First-principles data

With HSE06, we obtain for a neutral Mn vacancy in SrCuMnSe3 [Cmcm] (36-atom cell) a M_tot per cell of 17.04 μB and a largest single-site spin moment (m_max) of 4.375 μB.
With SevenNet-0 (machine-learned potential), we obtain for the (101̄1) surface plane of molybdenum nitride (Mo₃N₂) [R3̄m] (4.9 Å film) a surface energy γ of 1.40 J/m².
Calculations on the point defect V_Zn⁰ (next to 4 S) in CdZn₂S₂Se [R3m] (24-atom cell, from the pure elements) with LDA yield an E_f of 3.48 eV.
Calculations on intermetallic Zr₃Pt₃Zn₂Ga [Amm2] with r²SCAN yield a ρ_calc of 11.18 g/cm^3, a nearest-neighbor distance averaged over all atoms of 2.679 Å, a lattice constant a of 3.548 Å, a cell length b of 12.41 Å, a lattice constant c of 7.143 Å and an average bond length from Ga to its 4 closest atoms of 2.608 Å.
Calculations on intermetallic YNiGa [Pnma] with r²SCAN yield a lattice constant a of 6.913 Å, a cell length b of 4.294 Å and a lattice constant c of 7.205 Å.
Calculations on the point defect Cl_O in lanthanum yttriate [P6̄m2] (1 in 18) with r2SCAN+D3(BJ) yield an energy of substitution of 3.06 eV.
With PET-OMat-S (machine-learned potential), we obtain for a (101)-oriented intermetallic Zr₄CoGa surface [P4/mcc] (8.3 Å film) a surface energy γ of 1.55 J/m².
With PBEsol, we obtain for the (110) surface of Mn2FeAl3 [P4/mmm] (6.0 Å film) an electron work function of 4.80 eV.